First-principles data

At the hybrid DFT (HSE06) level, interstitial carbon close to the interface of nitridated SiO₂ on the polar faces of 4H-SiC (5.4 Å into the 4H-SiC from interface 2, the C face, (000-1), of 4H-SiC against nitrided SiO2, bonded to 1 C + 2 Si at charge +2, bonded to 4 Si at charge -2) (remark: one site in one model; shallow levels aren't counted; the defect moves or rebonds away from this site; its depth differs with its charge) shows a stable charge with the Fermi level at the VBM of 4H-SiC of 2 e and a stable charge with the Fermi level at the CBM of 4H-SiC of -2 e.

According to RPBE//r²SCAN+rVV10, the reaction Al(HCOO)* + F* + HCOOH(g) → Al(HCOO)2* + HF(g) at a top Al atom (originally bonded to 3 F and 3 O) on α-Al₂O₃(0001) slab with a fluorinated surface holding 10.2 F per nm² (reconstructed surface, 1.37 nm² cell) (remark: not checked against measurements; the surface has many rebuilt forms, and lower ones may exist) has a reaction energy of the ligand's uptake of 0.18 eV.

According to r²SCAN with HSE06 band edges + a polaron self-interaction correction, a K atom occupying a Cd lattice site in zinc-blende cadmium(II) sulfide (F4̄3m, #216) (μ_K − μ_K(elemental) = 0 eV, μ_Cd − μ_Cd(elemental) = 0 eV) (remark: not checked against measurements) has a formation energy with Fermi level at valence band top (charge 0) of 1.22 eV.

At the DFT (PBEsol) level, cubic zinc-blende AlN with 16.7% of the cations substituted by B and 16.7% by Gd (zero stress, one Al₃₂B₈Gd₈N₄₈ special quasirandom structure (SQS)) (remark: not checked against measurements; sensitive to the k-mesh or electronic state) shows an energy relative to the wurtzite phase of 50.2 meV per formula unit.

According to DFT (r2SCAN), N at an interstitial site in HZO (Pc, #7) (μ_tot(q = +1) = 0 μB, μ_tot(q = 0) = 1 μB) (remark: this method missed its lab check) has a transition level above valence band (+1/0) of 1.34 eV and a transition level below conduction band (+1/0) of 3.12 eV.

At the RPBE on r²SCAN geometries level, Fe diffusion via vacancies in divanadium nitride (P3̄1m, #162) (V-site substitutional–vacancy pair, vacancy also on the V site) (remark: not checked against measurements; activation energies built on it missed their lab check) shows a migration barrier (within the (001) plane) of 2.40 eV, a upper bound on the migration barrier (in all three dimensions) of 2.63 eV and a top of the highest hop in which the guest moves (above the lowest guest-vacancy pair) of 1.78 eV.

According to harmonic transition-state theory on r²SCAN+rVV10//rev-vdW-DF2, the reaction AlH3(N(CH3)3)* → AlH3* + N(CH3)3* on Al/Co-terminated CoAl(110) precovered with 17.6 Co per nm² (0.91 nm² cell) (remark: the same calculation in rev-vdW-DF2 missed its lab check on clean surfaces' barriers; the energy of spin polarization is rev-vdW-DF2's; an adsorbed state may be short-lived; it may split as it lands; the barrier may be far too high, as the path may not begin at the reactant's lowest pose; the path may rise further; only an estimate, as no saddle converged; the slab's lower magnetic state isn't used; may be too fast, as any rise to the separated fragments isn't counted; further bonds break past the saddle) has a log10 of the forward rate constant in s⁻¹ (200 °C) of -24.9, a log10 of the forward rate constant in s⁻¹ (300 °C) of -18.4 and a log10 of the forward rate constant in s⁻¹ (400 °C) of -13.8.

At the DFT (r2SCAN) level, H_i in a-In-Hf-Zn-O (In:Hf:Zn = 3:1:2) (H attached to Zn (1.66 Å) and a second Zn (1.70 Å), 2.63 Å from the closest O, charge state q = -1) (remark: a learned potential made the glass; this method's wavenumbers just missed their lab check) shows a highest harmonic wavenumber of H of 1510 cm-1 and a Bader charge of H of -0.42 e.

According to DD-PBE0, the Cl-for-O substitution in amorphous Ga-Zn oxide with 1 Ga to every 1 Zn (3-fold O site, pre-defect distances 1.84/1.89 Å to Ga and 1.91 Å to Zn) (remark: a learned potential made the glass; not checked against measurements; one site in one model; includes a lasting rearrangement of the glass) has a reaction energy of filling the O vacancy (negative if favourable) (from ½Cl2, charge 0 when empty and +1 when filled, Fermi level at the conduction band minimum) of -0.86 eV.

According to G0W0@ωB97X-D3(BJ)//ωB97X-D3(BJ), gaseous Al2Cl6 (name: aluminium trichloride dimer) has a binding energy of occupied level 1 (counted from the highest, with levels of like energy grouped) of 12.2 eV.

According to binary-encounter-Bethe (BEB) theory on G0W0 levels//ωB97X-D3(BJ), gaseous Fe(C2Me2)(CO)3 (name: (2-butyne)tricarbonyliron) (remark: not checked against measurements) has an electron-impact ionization rate coefficient (Maxwellian electrons, kT = 2 eV) of 6.6e-16 m³/s, an electron-impact ionization rate coefficient (Maxwellian electrons, kT = 3 eV) of 4.5e-15 m³/s, an electron-impact ionization rate coefficient (Maxwellian electrons, kT = 5 eV) of 2.7e-14 m³/s and an electron-impact ionization rate coefficient (Maxwellian electrons, kT = 10 eV) of 1.4e-13 m³/s.

At the transition-state theory on HSE06-D3(BJ)//r²SCAN+rVV10 level, the etch step PF3(g) → F (on 2 Hf) + PF2 (on 1 Hf and 1 O), with the surface's Hf-O parted (PF3 breaking its P-F bond) on bare monoclinic HfO2(001) (1.06 nm² cell) (remark: not checked against measurements; the surface is metastable, as it has a lower form) shows a log10 of the rate constant of crossing the barrier in s⁻¹ (from the adsorbed state, 25 °C) of 11.4, a log10 of the rate constant of crossing the barrier in s⁻¹ (from the adsorbed state, 250 °C) of 11.7 and a log10 of the rate constant of crossing the barrier in s⁻¹ (from the adsorbed state, 600 °C) of 11.9.

According to r²SCAN ΔSCF on HSE06 geometries, an Al atom (bonded to 4 O at 1.76 to 1.81 Å; 2.6 Å from the defect's centre; 3.3 Å into the amorphous Al2O3 from the interface) at an O vacancy (charge +2; 5.2 Å into the amorphous Al2O3 from the interface) in a stack of all-amorphous Al₂O₃-on-SiO₂ stack (remark: atoms' shifts narrowly missed their lab check; one small model of the interface; includes a wider rearrangement of the stack; the frozen core made Al's shifts 12% off in test molecules) has a core-level Al 2p binding-energy shift (relative to the mean line inside the amorphous Al2O3 without the defect) of 0.86 eV.

According to harmonic transition-state theory on RPBE//rev-vdW-DF2, the reaction AlH3(N(CH3)3)* → AlH2(N(CH3)3)* + H* on Al-terminated Al3Ti(110) precovered with 7.1 CH3 per nm² (1.4 nm² cell) (remark: the layer has a lower arrangement that the search missed; the layer rearranges into a higher form than its reference, and a lower one may exist; the search may have missed a lower arrangement of the layer; the layer is metastable; may be too fast, as any rise to the separated fragments isn't counted) has a log10 of the reaction probability per collision from the gas (300 °C, if the layer doesn't block it) of -16.1.

At the hybrid DFT (HSE06) level, Sr on La's site in rhombohedral LaAlO3 (R-3c) (in its lowest form at each charge) (remark: rough, as the host's stress is far from linear; the supercell may bias an open shell's anisotropy; not checked against measurements) shows a slope of the formation energy with tensile biaxial strain in the (001) plane (charge 0) of -18 meV/%, a slope of the formation energy with tensile strain under uniaxial stress along [100] (charge 0, minimum over orientations) of -26 meV/% and a slope of the formation energy with tensile strain under uniaxial stress along [100] (charge 0, maximum over orientations) of 12 meV/%.

According to DFT (r2SCAN), an In atom (bonded to 5 O; 3.84 Å from the defect) at interstitial H (charge -1; as H on metal; nearest metals In at 1.8 Å, In at 1.9 Å, In at 3.0 Å, In at 3.5 Å and Zn at 3.6 Å) in amorphous InZnO_x (In/Zn = 5/1) (remark: not checked against measurements; a learned potential made the glass; usually not the lowest form at this charge; without the cell's charged background, about 0.2 eV higher per unit of positive charge; with the core hole its sign may differ) has an initial-state In 1s binding-energy shift (relative to its element's mean in the defect-free film) of 0.46 eV and an initial-state In 1s binding-energy shift (relative to the same atom without the defect) of 0.16 eV.

At the harmonic transition-state theory on RPBE//rev-vdW-DF2 level, HCOOH* → HCOO* + H* on Ir(111) already carrying 2.9 × 10¹⁴ CH₂CHCH₂/cm² (supercell area of 1.03 nm²) (remark: the reactant is unbound in this method, so this means little) shows a log10 of the forward rate constant in s⁻¹ (200 °C) of 11.7, a log10 of the forward rate constant in s⁻¹ (300 °C) of 11.9 and a log10 of the forward rate constant in s⁻¹ (400 °C) of 12.0.

At the hybrid DFT (HSE06) level, interstitial H near the interface of SiO2 on relaxed Si0.25Ge0.75(001) (1.5 Å from interface 2 in a-SiO₂, bonded to 1 O for q = +1 and to 1 Si for q = -1) (remark: one site in one model; the H stays a proton, with its electrons on the stack's own atoms; this method missed its lab check) shows a transition level above valence band of Si0.25Ge0.75 (+1/0) of 0.34 eV, a transition level below conduction band of Si0.25Ge0.75 (+1/0) of 0.49 eV, a transition level above valence band of amorphous SiO2 (+1/0) of 4.72 eV and a transition level below conduction band of amorphous SiO2 (+1/0) of 2.75 eV.

At the optB88-vdW//rev-vdW-DF2 level, the reaction Cu(hfac)(cod)* → Cu(cod)* + hfac* on Al-terminated θ-CuAl2(001) precovered with 1.6 hfac per nm² (1.83 nm² cell, cod: 1,5-cyclooctadiene, hfac: hexafluoroacetylacetonate) (remark: the same calculation in rev-vdW-DF2 missed its lab check on clean surfaces' barriers; the surface itself rearranges; the layer rearranges into a higher form than its reference, and a lower one may exist; an adsorbed state may be short-lived; it may split as it lands; the barrier may be far too high, as the path may not begin at the reactant's lowest pose) shows an activation barrier from the adsorbed reactant of 1.04 eV.

At the LAK on r²SCAN geometries level, an In atom (bonded to 6 O; 3.20 Å from the defect) at interstitial H (charge +1; as a hydroxyl; nearest metals Zn at 2.3 Å, Zn at 2.4 Å, Zn at 2.5 Å, Zn at 2.6 Å and Zn at 3.1 Å) in amorphous InZnO_x (In/Zn = 1/5) (remark: such values missed their lab check, which had only other elements; a learned potential made the glass) shows a quadrupole coupling C_Q of ¹¹⁵In of -240 MHz.

According to r²SCAN ΔSCF on r²SCAN+rVV10 geometries, a C atom (in C9H17N2Zr; bonded to 3 H and N; one of 4 alike) of the adsorbed product of the step ZrCp(NMe2)3 → Zr(C5H5)(NMe2)2* + NMe2* on clean TiN(100) (areal coverage of 0.86 per square nanometer) (remark: its lab check passed, but had no case like this; the program warned about the relaxation's electronic state; the product may have lower forms; the hole is probably overscreened in this small cell) has a core-level C 1s binding energy (from the Fermi level, calibrated to one measured line) of 286.47 eV.

According to DFT (PBEsol), an α-In2Se3-type monolayer of GaInSe2Te (Se-Ga-Te-In-Se from the bottom) (relaxed from a polar start, fourfold metal below and sixfold above) (remark: not checked against measurements; rough, as the gap is nearly or fully closed) has a valence band maximum relative to the vacuum above of -5.300 eV and a conduction band minimum relative to the vacuum above of -5.334 eV.

According to HISS, Rh on Ti's site in rutile TiO2 (P42/mnm) (net spin 3 μB at charge +2 and 2 μB at charge +1) (remark: depends on the cell's size; the host also self-traps holes; such values missed their lab check) has a vertical photoionization energy (hole release from charge +2) of 1.56 eV.

At the r²SCAN+rVV10 level, P42/nmc tetragonal Hf₀.₇₅Zr₀.₂₅O₂, Mg on 3.12% of cation sites, compensating O vacancies on 1.56% of O sites (zero stress, one Hf₂₃Zr₈MgO₆₃ special quasirandom structure (SQS)) (remark: not checked against measurements) shows a Hill bulk modulus of 134 GPa and a Hill shear modulus of 44 GPa.

According to DFT (r2SCAN), layered hexagonal (held flat) GaN with Mg on 12.5% of the cation sites and Sn on 12.5% of the cation sites (stress-free, one quasi-random Ga36Mg6Sn6N48 cell) (remark: not checked against measurements) has a lattice constant a of 3.382 Å and a lattice constant c of 4.706 Å.

At the DFT (r2SCAN) level, an Sn atom inserted into amorphous Ti₃₅Al₁₅N₅₀ (initial guess: largest voids, structure relaxed, mean across sites) (remark: not checked against measurements; a learned potential made the glass) shows a solution energy (against bulk Sn) of 1.84 eV.

According to ωB97M-V//ωB97X-D3(BJ), the insertion channel of the gas-phase SiCl₂ + YCl₃ reaction leading to Y(SiCl₃)Cl₂ (remark: this method missed its lab check on transition metals' reaction enthalpies; a species has a lower isomer; the bond is only partly broken in the product) has a reaction enthalpy at 298 K of -76.5 kJ/mol, a Gibbs energy of reaction at 100 °C and 1 bar of -15.6 kJ/mol, a Gibbs energy of reaction at 200 °C and 1 bar of 1.5 kJ/mol, a Gibbs energy of reaction at 300 °C and 1 bar of 18.5 kJ/mol and a Gibbs energy of reaction at 400 °C and 1 bar of 35.5 kJ/mol.

At the r²SCAN on HSE06 geometries level, a substitutional Se dopant adjacent to a substitutional Al dopant in c-silicon (charge 0, spin 1/2, about C3v symmetry, nucleus: Si with 4 Si at 2.36 Å, 4.5 Å from the atom with the most spin, mean of 3 alike) (remark: probably depends on the cell's size) shows a net spin on the atom (in its Voronoi cell) of 0.001 electrons.

According to ωB97M-V//ωB97X-D3(BJ), the gas-phase dissociation LaCp2Br⁻ → LaCp2⁻ + Br (remark: not checked against measurements; a ground state's spin is unsure; spin-contaminated) has a dissociation energy at 0 K of 5.06 eV.

At the r²SCAN on HSE06 geometries level, Si on the N site adjacent to a C atom occupying a N lattice site in beta-silicon nitride (P6₃/m, #176) (charge +1, spin 1/2, on the N site with 3 Si at a mean 1.73 Å and the N site with 3 Si at a mean 1.73 Å, about C1 symmetry, nucleus: C with 4 Si at 1.86 to 1.88 Å, part of the defect, 1.88 Å from the atom with the most spin) (remark: this charge is never the stable one; in a test radical the isotropic part was over 25% off the all-electron value) shows an isotropic ¹³C hyperfine coupling a of -1.98 MHz and an axial ¹³C hyperfine coupling b (A∥ = a + 2b) of 0.79 MHz.

According to optB86b-vdW, AbC CaB-stacked ZrSSe on SnSe₂, with ZrSSe ordered S-Zr-Se from the bottom (stacking order: bottom → top, anions: uppercase, in-plane lattices: strained to match) (remark: not checked against measurements) has an electrostatic potential step (vacuum above minus below) of -186.5 mV.

According to harmonic transition-state theory on rev-vdW-DF2, the decomposition of surface-bound CN to surface-bound carbon and nitrogen atoms on silicon/titanium-terminated Ti₅Si₃(0001) (remark: this method missed its lab check on barriers; the program warned about an electronic state; an adsorbed atom has sunk below the surface) has a log10 of the backward rate constant in s⁻¹ (300 °C, per site at unit coverages) of -45.7.